DFT results

Within DFT-HSE06, Pd2CoAu [#123] is found to have a calculated band gap of 0.0 eV. ordered Sc0.25Al0.75N [#38] (-1.6% axial strain in the [010] direction) was studied in SOGGA, where its calculated band gap equals 2.7 eV. Within DFT-PBEsol, Ag2CuAl3 [#6] is found to have a lowest zone-centre optic mode frequency (negative when imaginary) of 84.35 cm-1, an e-ph coupling constant of 0.410 and an electron mean free path (EMFP) at 300 K of 11.66 nm. B2 CoAl ((111) biaxial strain, ε = +3%) was studied in DFT-HSE06, where its volume equals 12 Å^3/atom. YAgSeS [#156] was studied in DFT-HSE06, where its calculated minimum vertical band gap equals 2.669 eV. VSi2I6 [#12] was studied in rVV10, where its lowest zone-centre optic mode frequency (negative when imaginary) equals 32.27 cm-1. Within PET-OMAD-S+D3(BJ) (machine-learned potential), Ag2CdSiTe4 [#121] is found to have a Voigt–Reuss–Hill shear modulus of 13.56 GPa, a Young's modulus E in the Hill approximation of 37.49 GPa, an elastic modulus C11 of 65.10 GPa, an elastic modulus C12 of 46.54 GPa, an elastic modulus C13 of 47.79 GPa and an elastic modulus C33 of 65.61 GPa. tetragonal BaO2 [I4/mmm] (+1.5% shear strain between [001] and [110]) was studied in DSH (remark: doubtful: differences from other cells or methods may come from unequal k-meshes, smearings or other settings), where its calculated band gap equals 5.5 eV. Within HSE06+D3(BJ), VS2 [#166] ((0001) biaxial strain, ε = +0.8%) is found to have a calculated band gap of 0.0 eV. Within DFT-r2SCAN, Sn2Si3Se6 [#5] is found to have a calculated density of 4.977 g/cm^3, a mean NN distance of 2.542 angstrom, an a-axis length of 6.564 angstrom, a b lattice parameter of 13.03 angstrom, a cell length c of 6.723 angstrom and a ∠(a, c) of the conventional cell of 112.6 degrees. TiTa2W3 [#10] was studied in BEEF-vdW, where its volume equals 17 Å^3/atom. ordered CaZr0.5Ti0.5O3 [#12] was studied in DFT-HSE06, where its calculated minimum vertical band gap equals 4.425 eV. Within DFT (LDA), HfSiO4 [I41/amd] (+2% biaxial strain in the (110) plane, other dimensions held) is found to have a calculated minimum vertical band gap of 5.590 eV. CaRhZn5 [P4/mmm] was studied in PBEsol+DMFT, where its long-time d-shell moment in the paramagnet (maximum over sites) equals 0.028 μ_B, its largest instantaneous d-shell magnetic moment equals 0.925 μ_B and its m*/m_band equals 1.016. Within HSE06+D3(BJ), CuF3 [#12] (biaxially strained by -2.4% in the (001) plane, cell otherwise fixed) is found to have a maximum site-projected spin moment of 1.286 μ_B, an E_strained − E_unstrained of 7.673 meV atom⁻¹ and a ⟨σ_∥⟩ (tension positive) of -4.314 GPa. Within DFT-r2SCAN, MgScCu4 [#216] (+2% axial strain in the [111] direction) is found to have a DOS within ~0.2 eV of E_F of 0.495 states/eV per atom, an E_strained − E_unstrained of 3.208 meV atom⁻¹ and a uniaxial normal stress (compression negative) of 3.449 GPa. Within WC, V2RhGa [#123] is found to have a DOS within ~0.2 eV of E_F of 1.079 states/eV per atom. PtTiNb2S8 [#156] ((0001) biaxial strain, ε = +2.4%) was studied in r2SCAN+D3(BJ)-ATM, where its volume equals 20 Å^3/atom. LiCaZnF6 [#149] was studied in revTPSS (remark: doubtful: it includes the strain energy of another functional's geometry), where its formation energy equals -2.7 eV per atom. Within MACE-MPA-0 (machine-learned potential), YZn2GaAl [#44] is found to have a lowest zone-centre optic mode frequency (negative when imaginary) of 77.27 cm-1. ordered SnS0.2Se0.4Te0.4 [#160] was studied in DFT-PBEsol, where its volume equals 28 Å^3/atom. Sc2CoIn [Cmmm] was studied in DFT-HSE06 (remark: doubtful: it relaxed to a cell whose proportions differ from the given one's by over 8%), where its volume equals 20 Å^3/atom. NaICl2 [C2/c] (+2% biaxial strain in the (001) plane, other dimensions held) was studied in DFT-r2SCAN, where its calculated minimum vertical band gap equals 1.888 eV. IrPb [#63] was studied in DFT-PBEsol, where its DOS within ~0.4 eV of E_F equals 0.636 states/eV per atom and its largest normal-mode wavenumber at the simulation cell's Brillouin-zone center equals 170.1 cm-1.